First-principles data

When LaSr2SbO6 in No. 225 is calculated with r2SCAN, the DOS effective mass m_d* of the conduction band is 0.38 mₑ, the conduction band effective density of states N_c at room temperature is 6e+18 per cm³, the energy distance from the lowest conduction band to the next is 0.94 eV, the hole effective mass m_h* is 2.3 mₑ, the m*_DOS,h is 7.2 mₑ and the N_V (300 K) is 4.8e+20 per cm³.
We ran r2SCAN+U on Cr3AlCa6Si6O24 in No. 15 and found that its DOS effective mass m_d* of the conduction band is 14 mₑ, its conduction band effective density of states N_c at room temperature is 1.3e+21 per cm³, its ΔE to next CB (same spin) is 0.00 eV, its separation between E_c↑ and E_c↓ is 0.04 eV, its hole effective mass m_h* is 10 mₑ and its m*_DOS,h is 7.3 mₑ.
When Ca3Y2NpN6 in C2/m is calculated with r2SCAN, the DOS effective mass m_d* of the conduction band is 8.4 mₑ, the conduction band effective density of states N_c at room temperature is 6.1e+20 per cm³, the ΔE to next CB (same spin) is 0.01 eV, the m*_DOS,h is 22 mₑ, the N_V (300 K) is 2.6e+21 per cm³ and the spacing between the uppermost valence band and the next one of like spin is 0.29 eV.
When K2TiTeS2 in Cmcm is calculated with r2SCAN+rVV10, the DOS effective mass m_d* of the conduction band is 2.7 mₑ, the conduction band effective density of states N_c at room temperature is 1.1e+20 per cm³, the energy distance from the lowest conduction band to the next is 0.49 eV, the hole effective mass m_h* is 0.74 mₑ, the m*_DOS,h is 1.1 mₑ and the N_V (300 K) is 3.1e+19 per cm³.
We ran r2SCAN on KZnCO3F in No. 188 and found that its DOS effective mass m_d* of the conduction band is 0.59 mₑ, its conduction band effective density of states N_c at room temperature is 1.1e+19 per cm³, its energy distance from the lowest conduction band to the next is 1.09 eV, its hole effective mass m_h* is 2.8 mₑ, its m*_DOS,h is 6.8 mₑ and its N_V (300 K) is 4.4e+20 per cm³.
We ran r2SCAN on Al2CrS4 (aluminum chromium sulfide) in No. 82 and found that its DOS effective mass m_d* of the conduction band is 6.2 mₑ, its conduction band effective density of states N_c at room temperature is 3.8e+20 per cm³, its ΔE to next CB (same spin) is 1.63 eV, its hole effective mass m_h* is 12 mₑ, its m*_DOS,h is 13 mₑ and its N_V (300 K) is 1.1e+21 per cm³.
We ran r2SCAN+rVV10 on Cd4Te3S in Pmn21 and found that its DOS effective mass m_d* of the conduction band is 0.11 mₑ, its conduction band effective density of states N_c at room temperature is 9.1e+17 per cm³, its energy distance from the lowest conduction band to the next is 0.82 eV, its hole effective mass m_h* is 0.81 mₑ, its m*_DOS,h is 1.0 mₑ and its N_V (300 K) is 2.6e+19 per cm³.
We ran r2SCAN on Rb2BiWO8P in No. 73 and found that its DOS effective mass m_d* of the conduction band is 2.9 mₑ, its conduction band effective density of states N_c at room temperature is 1.3e+20 per cm³, its energy distance from the lowest conduction band to the next is 0.05 eV, its hole effective mass m_h* is 2.2 mₑ, its m*_DOS,h is 7.7 mₑ and its N_V (300 K) is 5.3e+20 per cm³.
We ran r2SCAN on Sr3Hf2TiO9 (strontium hafnium titanium oxide) in No. 164 and found that its DOS effective mass m_d* of the conduction band is 2.2 mₑ, its conduction band effective density of states N_c at room temperature is 8.4e+19 per cm³, its energy distance from the lowest conduction band to the next is 0.00 eV, its hole effective mass m_h* is 2.0 mₑ, its m*_DOS,h is 5.4 mₑ and its N_V (300 K) is 3.2e+20 per cm³.
When FeGa2Se4 (iron gallium selenide) in No. 82 is calculated with r2SCAN, the DOS effective mass m_d* of the conduction band is 3.7 mₑ, the conduction band effective density of states N_c at room temperature is 1.8e+20 per cm³, the ΔE to next CB (same spin) is 0.39 eV, the hole effective mass m_h* is 4.8 mₑ, the m*_DOS,h is 8.1 mₑ and the N_V (300 K) is 5.8e+20 per cm³.
When Ba2AuP (barium gold phosphide) in No. 225 is calculated with r2SCAN+rVV10, the DOS effective mass m_d* of the conduction band is 0.84 mₑ, the conduction band effective density of states N_c at room temperature is 1.9e+19 per cm³, the energy distance from the lowest conduction band to the next is 0.81 eV, the hole effective mass m_h* is 0.37 mₑ, the m*_DOS,h is 1.8 mₑ and the N_V (300 K) is 5.9e+19 per cm³.
When Cu3Sn(PO4)4 in Pm is calculated with r2SCAN, the DOS effective mass m_d* of the conduction band is 6.1 mₑ, the conduction band effective density of states N_c at room temperature is 3.8e+20 per cm³, the ΔE to next CB (same spin) is 0.11 eV, the hole effective mass m_h* is 2.6 mₑ, the m*_DOS,h is 4.7 mₑ and the N_V (300 K) is 2.6e+20 per cm³.
We ran r2SCAN+rVV10 on Rb2CeSe3 (rubidium cerium selenide) in No. 12 and found that its DOS effective mass m_d* of the conduction band is 33 mₑ, its conduction band effective density of states N_c at room temperature is 4.7e+21 per cm³, its energy distance from the lowest conduction band to the next is 0.00 eV, its hole effective mass m_h* is 3.2 mₑ, its m*_DOS,h is 3.0 mₑ and its N_V (300 K) is 1.3e+20 per cm³.
When barium tetrafluorobromate in No. 82 is calculated with r2SCAN, the DOS effective mass m_d* of the conduction band is 8.6 mₑ, the conduction band effective density of states N_c at room temperature is 6.3e+20 per cm³, the energy distance from the lowest conduction band to the next is 0.05 eV, the m*_DOS,h is 31 mₑ, the N_V (300 K) is 4.3e+21 per cm³ and the energy separation between the two highest valence bands is 0.00 eV.
We ran r2SCAN on SrCaSn in P21/m and found that its DOS effective mass m_d* of the conduction band is 0.41 mₑ, its conduction band effective density of states N_c at room temperature is 6.5e+18 per cm³, its energy distance from the lowest conduction band to the next is 0.31 eV, its hole effective mass m_h* is 0.86 mₑ, its m*_DOS,h is 2.1 mₑ and its N_V (300 K) is 7.4e+19 per cm³.
When SrEr2Se4 (strontium erbium selenide) in No. 62 is calculated with r2SCAN+rVV10, the DOS effective mass m_d* of the conduction band is 0.55 mₑ, the conduction band effective density of states N_c at room temperature is 1e+19 per cm³, the energy distance from the lowest conduction band to the next is 0.27 eV, the hole effective mass m_h* is 0.70 mₑ, the m*_DOS,h is 1.1 mₑ and the N_V (300 K) is 3e+19 per cm³.
When SrBiSe3 (strontium bismuth selenide) in No. 12 is calculated with r2SCAN+rVV10, the DOS effective mass m_d* of the conduction band is 1.7 mₑ, the conduction band effective density of states N_c at room temperature is 5.4e+19 per cm³, the energy distance from the lowest conduction band to the next is 0.25 eV, the hole effective mass m_h* is 0.36 mₑ, the m*_DOS,h is 1.5 mₑ and the N_V (300 K) is 4.6e+19 per cm³.
When Ga2AlCrSe6 (gallium aluminum chromium selenide) in No. 15 is calculated with r2SCAN, the DOS effective mass m_d* of the conduction band is 2.2 mₑ, the conduction band effective density of states N_c at room temperature is 8.5e+19 per cm³, the ΔE to next CB (same spin) is 0.10 eV, the hole effective mass m_h* is 0.85 mₑ, the m*_DOS,h is 2.3 mₑ and the N_V (300 K) is 8.8e+19 per cm³.
We ran r2SCAN on Na2LiBe2H7 (sodium lithium beryllium hydride) in No. 113 and found that its DOS effective mass m_d* of the conduction band is 2.3 mₑ, its conduction band effective density of states N_c at room temperature is 8.9e+19 per cm³, its energy distance from the lowest conduction band to the next is 0.00 eV, its hole effective mass m_h* is 2.2 mₑ, its m*_DOS,h is 6.4 mₑ and its N_V (300 K) is 4.1e+20 per cm³.
When Hg2KO2I in No. 180 is calculated with r2SCAN+rVV10, the DOS effective mass m_d* of the conduction band is 0.56 mₑ, the conduction band effective density of states N_c at room temperature is 1.1e+19 per cm³, the energy distance from the lowest conduction band to the next is 0.55 eV, the hole effective mass m_h* is 1.5 mₑ, the m*_DOS,h is 6.1 mₑ and the N_V (300 K) is 3.8e+20 per cm³.
When AgNiAlF6 (silver nickel aluminum fluoride) in No. 163 is calculated with r2SCAN+U, the DOS effective mass m_d* of the conduction band is 0.37 mₑ, the conduction band effective density of states N_c at room temperature is 5.7e+18 per cm³, the ΔE to next CB (same spin) is 0.47 eV, the separation between E_c↑ and E_c↓ is 0.07 eV, the hole effective mass m_h* is 7.3 mₑ and the m*_DOS,h is 18 mₑ.
We ran r2SCAN on TaRb3Cl2F6 in No. 12 and found that its DOS effective mass m_d* of the conduction band is 13 mₑ, its conduction band effective density of states N_c at room temperature is 1.2e+21 per cm³, its energy distance from the lowest conduction band to the next is 0.02 eV, its hole effective mass m_h* is 7.5 mₑ, its m*_DOS,h is 6.4 mₑ and its N_V (300 K) is 4.1e+20 per cm³.
We ran r2SCAN on Y2ZnTiO6 (yttrium zinc titanium oxide) in No. 146 and found that its DOS effective mass m_d* of the conduction band is 9.2 mₑ, its conduction band effective density of states N_c at room temperature is 7e+20 per cm³, its energy distance from the lowest conduction band to the next is 0.12 eV, its hole effective mass m_h* is 3.3 mₑ, its m*_DOS,h is 9.5 mₑ and its N_V (300 K) is 7.3e+20 per cm³.
When Ba2PdIrO6 (barium palladium iridium oxide) in No. 87 is calculated with r2SCAN, the DOS effective mass m_d* of the conduction band is 4.2 mₑ, the conduction band effective density of states N_c at room temperature is 2.2e+20 per cm³, the ΔE to next CB (same spin) is 0.18 eV, the hole effective mass m_h* is 2.2 mₑ, the m*_DOS,h is 2.8 mₑ and the N_V (300 K) is 1.2e+20 per cm³.
We ran r2SCAN on CeI2O6F2 in No. 33 and found that its DOS effective mass m_d* of the conduction band is 29 mₑ, its conduction band effective density of states N_c at room temperature is 4e+21 per cm³, its energy distance from the lowest conduction band to the next is 0.00 eV, its hole effective mass m_h* is 5.1 mₑ, its m*_DOS,h is 6.4 mₑ and its N_V (300 K) is 4.1e+20 per cm³.
We ran r2SCAN on KTlUO4 (potassium thallium uranium oxide) in No. 107 and found that its DOS effective mass m_d* of the conduction band is 43 mₑ, its conduction band effective density of states N_c at room temperature is 7e+21 per cm³, its energy distance from the lowest conduction band to the next is 0.07 eV, its hole effective mass m_h* is 2.5 mₑ, its m*_DOS,h is 4.1 mₑ and its N_V (300 K) is 2.1e+20 per cm³.
When In7Cr9S24 (indium chromium sulfide) in No. 8 is calculated with r2SCAN, the DOS effective mass m_d* of the conduction band is 0.70 mₑ, the conduction band effective density of states N_c at room temperature is 1.5e+19 per cm³, the ΔE to next CB (same spin) is 0.31 eV, the hole effective mass m_h* is 3.2 mₑ, the m*_DOS,h is 2.9 mₑ and the N_V (300 K) is 1.2e+20 per cm³.
When Na6BaO4 in P42/nmc is calculated with r2SCAN, the DOS effective mass m_d* of the conduction band is 0.42 mₑ, the conduction band effective density of states N_c at room temperature is 6.8e+18 per cm³, the energy distance from the lowest conduction band to the next is 2.00 eV, the hole effective mass m_h* is 4.7 mₑ, the m*_DOS,h is 8.0 mₑ and the N_V (300 K) is 5.6e+20 per cm³.
When SrCd2As2 (strontium cadmium arsenide) in No. 164 is calculated with r2SCAN+rVV10, the DOS effective mass m_d* of the conduction band is 0.087 mₑ, the conduction band effective density of states N_c at room temperature is 6.4e+17 per cm³, the energy distance from the lowest conduction band to the next is 0.20 eV, the hole effective mass m_h* is 0.36 mₑ, the m*_DOS,h is 0.69 mₑ and the N_V (300 K) is 1.4e+19 per cm³.
When Sr3NiPtO6 in R-3c is calculated with r2SCAN+U, the DOS effective mass m_d* of the conduction band is 12 mₑ, the conduction band effective density of states N_c at room temperature is 1.1e+21 per cm³, the ΔE to next CB (same spin) is 0.00 eV, the separation between E_c↑ and E_c↓ is 0.21 eV, the hole effective mass m_h* is 2.3 mₑ and the m*_DOS,h is 3.1 mₑ.
We ran r2SCAN on InRuO4 (indium ruthenium oxide) in No. 13 and found that its DOS effective mass m_d* of the conduction band is 7.3 mₑ, its conduction band effective density of states N_c at room temperature is 5e+20 per cm³, its ΔE to next CB (same spin) is 0.11 eV, its hole effective mass m_h* is 3.4 mₑ, its m*_DOS,h is 3.8 mₑ and its N_V (300 K) is 1.8e+20 per cm³.
We ran r2SCAN+U+rVV10 on RbIn2TiBr6 (rubidium indium titanium bromide) in No. 2 and found that its DOS effective mass m_d* of the conduction band is 2.7 mₑ, its conduction band effective density of states N_c at room temperature is 1.1e+20 per cm³, its ΔE to next CB (same spin) is 0.01 eV, its separation between E_c↑ and E_c↓ is 0.63 eV, its hole effective mass m_h* is 1.8 mₑ and its m*_DOS,h is 1.3 mₑ.